First-principles data

formula; theory; remark; result
F₁/h-BN monolayer (single adatom); transition-state theory on PBEsol with r²SCAN+rVV10's prefactor; the same calculation in r2SCAN+rVV10 missed its lab check on barriers; "rate constant k_hop(25 °C) per path, easiest direction 2.1 s⁻¹; rate constant k_hop(100 °C) per path, easiest direction 900 s⁻¹; rate constant k_hop(250 °C) per path, easiest direction 950000 s⁻¹; rate constant k_hop(400 °C) per path, easiest direction 4.6e+07 s⁻¹"
lone Hf ad-atom on Rh(111); transition-state theory on r²SCAN+rVV10 with PBEsol's prefactor; "this method missed its lab check on barriers; the slab's magnetism may be an artefact"; "rate constant k_hop(25 °C) per path, easiest direction 5.4e+06 s⁻¹; rate constant k_hop(100 °C) per path, easiest direction 6.9e+07 s⁻¹; rate constant k_hop(250 °C) per path, easiest direction 1.3e+09 s⁻¹; rate constant k_hop(400 °C) per path, easiest direction 6.4e+09 s⁻¹"
a single Au adatom on Ta(110) under 1.5% of biaxial compression; transition-state theory on RPBE with r²SCAN+rVV10's prefactor; not checked against measurements; "rate constant k_hop(25 °C) per path, easiest direction 1.4e+06 s⁻¹; rate constant k_hop(100 °C) per path, easiest direction 2e+07 s⁻¹; rate constant k_hop(250 °C) per path, easiest direction 4.3e+08 s⁻¹; rate constant k_hop(400 °C) per path, easiest direction 2.3e+09 s⁻¹"
isolated Ti adatom on Cu(100) under 3% biaxial compressive strain; transition-state theory on RPBE with r²SCAN+rVV10's prefactor; not checked against measurements; "rate constant k_hop(25 °C) per path, easiest direction 480000 s⁻¹; rate constant k_hop(100 °C) per path, easiest direction 1.1e+07 s⁻¹; rate constant k_hop(250 °C) per path, easiest direction 4.2e+08 s⁻¹; rate constant k_hop(400 °C) per path, easiest direction 3.1e+09 s⁻¹"
P_1 on clean GaN(10-10); transition-state theory on r²SCAN+rVV10; "this method missed its lab check on barriers; the search for paths was incomplete; a saddle lies slightly off the traced path; a lower route may have been missed; may depend on the cell and k-mesh"; "rate constant k_hop(25 °C) per path, easiest direction 5.8e-15 s⁻¹; rate constant k_hop(100 °C) per path, easiest direction 1.5e-09 s⁻¹; rate constant k_hop(250 °C) per path, easiest direction 0.0023 s⁻¹; rate constant k_hop(400 °C) per path, easiest direction 6.2 s⁻¹"
one tungsten adatom on a 1×1 commensurate rhodium overlayer two atomic layers thick on Ir(111); transition-state theory on RPBE with PBEsol's prefactor; "not checked against measurements; the added element's arrangement is assumed"; "rate constant k_hop(25 °C) per path, easiest direction 10000 s⁻¹; rate constant k_hop(100 °C) per path, easiest direction 520000 s⁻¹; rate constant k_hop(250 °C) per path, easiest direction 4.4e+07 s⁻¹; rate constant k_hop(400 °C) per path, easiest direction 5.2e+08 s⁻¹"
lone cobalt adatom on a pseudomorphic Ru monolayer film on Pt(111); transition-state theory on r²SCAN+rVV10 with PBEsol's prefactor; "not checked against measurements; the slab's magnetism may be an artefact; the added element's arrangement is assumed"; "rate constant k_hop(25 °C) per path, easiest direction 3.4e+10 s⁻¹; rate constant k_hop(100 °C) per path, easiest direction 8.7e+10 s⁻¹"
single In adatom on the adsorbate-free W-terminated WC(0001) face; transition-state theory on RPBE with r²SCAN+rVV10's prefactor; "the same calculation in r2SCAN+rVV10 missed its lab check on barriers; only a scale, as the barrier is under 3 kT"; "rate constant k_hop(25 °C) per path, easiest direction 4.5e+11 s⁻¹; rate constant k_hop(100 °C) per path, easiest direction 6.1e+11 s⁻¹; rate constant k_hop(250 °C) per path, easiest direction 8.6e+11 s⁻¹; rate constant k_hop(400 °C) per path, easiest direction 1e+12 s⁻¹"
one Mo adatom on strained Au(111) (ε_xx = ε_yy = +1.5%); transition-state theory on PBEsol with r²SCAN+rVV10's prefactor; "not checked against measurements; only a scale, as the barrier is under 3 kT"; "rate constant k_hop(25 °C) per path, easiest direction 1.4e+11 s⁻¹; rate constant k_hop(100 °C) per path, easiest direction 2.4e+11 s⁻¹; rate constant k_hop(250 °C) per path, easiest direction 4.3e+11 s⁻¹; rate constant k_hop(400 °C) per path, easiest direction 6.1e+11 s⁻¹"
one Al adatom on strained Mo(110) (ε_xx = ε_yy = +1.5%); transition-state theory on RPBE with r²SCAN+rVV10's prefactor; not checked against measurements; "rate constant k_hop(25 °C) per path, easiest direction 140000 s⁻¹; rate constant k_hop(100 °C) per path, easiest direction 4.4e+06 s⁻¹; rate constant k_hop(250 °C) per path, easiest direction 2.3e+08 s⁻¹; rate constant k_hop(400 °C) per path, easiest direction 2e+09 s⁻¹"